{"compound": "ScTlF6", "space_group": "R-3", "method": "vdW-DF2", "average volume per atom [Å³/atom]": 15.3}
{"compound": "cubic calcium hexafluorozirconate", "method": "GLLB-SC", "computed minimum direct band gap [eV]": 11.76}
{"compound": "Rb4I3BrF4", "space_group": "Amm2", "method": "DFT (r2SCAN)", "average volume per atom [Å³/atom]": 29.6}
{"compound": "Zn4S2SeTe", "space_group": "Pm", "system": "-0.8% uniaxial strain along [100]", "method": "r2SCAN+D3(BJ)", "average high-frequency dielectric constant": 6.253, "long-wavelength index of refraction (isotropic average)": 2.501}
{"compound": "MgCa", "space_group": "Cmmm", "method": "r2SCAN+D4", "density of states within about 0.4 eV of the Fermi energy [states/eV per atom]": 0.766}
{"compound": "kesterite-type ZnCu2GeTe4", "system": "under biaxial strain of +1% in the (110) plane", "method": "DFT (LDA)", "lowest optical phonon frequency at Γ (imaginary shown as negative) [cm-1]": 56.79}
{"compound": "TaPtAl", "space_group": "Imma", "method": "EAM (force field)", "average volume per atom [Å³/atom]": 16.7}
{"compound": "aluminum sulfide (Al2S3)", "space_group": "C2/m", "system": "under biaxial strain of -3% in the (001) plane", "method": "rVV10", "remark": "without LO-TO splitting", "highest Γ-point phonon frequency [cm-1]": 546}